compound & system & method & remark & result \\
\hline
the reaction AlH(CH3)* → AlH* + CH3* on Al-terminated Ni2Al3(10-11) & - & r2SCAN+rVV10//rev-vdW-DF2 & this method puts whole depositions too far uphill & ΔrE for separately adsorbed species -0.16 eV \\
(0001) surface of rhenium carrying 8.6 F per nm² on the terrace & etch step *ReF4 + *F → ReF5(g) (the Re is an adatom, and takes F from the terrace), A = 1.05 nm² per surface cell & r2SCAN+rVV10 & not checked against measurements; the reference surface relaxed to a lower form; the surface rearranged as it relaxed & ΔE_rxn before desorption of the products 0.08 eV \\
surface reaction CCHCHCHCC_ads → CCHCHCHC_ads + C_ads at the Al/Ru-terminated (110) surface of RuAl & - & r2SCAN+rVV10//rev-vdW-DF2 & not checked against measurements; the slab's lower magnetic state isn't used & ΔrE for separately adsorbed species -0.73 eV \\
the reaction cyclo[CH2CHCHCH2CHCHCHCH]* + O* → cyclo[CH2CHCHCHCHCHCHCH]* + OH* on Rh(100) & - & RPBE//rev-vdW-DF2 & not checked against measurements & ΔrE for separately adsorbed species -0.61 eV \\
Si(100)-(2×1) passivated with one Cl per dimer atom (two per dimer) & etch step (*O)2(*SiCl)SiCl + Cl(g) → (*O)2SiCl2 + *SiCl• (Cl• breaking the Si-Si dimer bond; O inserted in two of its back bonds), A = 1.18 nm² per surface cell & RPBE//r2SCAN+rVV10 & not checked against measurements; its electronic state is in doubt; without the halogen atom's spin-orbit coupling & product energy with respect to the separated reactants -1.32 eV \\
reaction Hf(cyclo[CCHCHCHCH])(NH)Cl* → Hf(NH)Cl* + cyclo[CCHCHCHCH]* on Hf/N-terminated HfN(100) & - & rev-vdW-DF2 & this method puts whole depositions too far uphill & ΔrE for separately adsorbed species 1.18 eV \\
reaction Co(acac)2* → Co(CH3C(O)CC(CH3)O)(acac)* + H* on Co/Si-terminated CoSi2(110) & acac: acetylacetonate & rev-vdW-DF2 & this method puts whole depositions too far uphill & ΔrE for separately adsorbed species 0.56 eV \\
reaction Ru(C6H6)(chd)* → Ru(chd)* + C6H6* on Ru(10-11) & chd: 1,3-cyclohexadiene & rev-vdW-DF2 & this method puts whole depositions too far uphill; an adsorbate's ring lies on the surface, and has nearly left its metal & ΔrE for separately adsorbed species -3.29 eV \\